- Y3Ga9Al2 (space group Immm): r²SCAN Al 3p PDOS per atom integrated over occupied states 2.0, centroid of the occupied Al 3p PDOS (EF = 0) -4.52 eV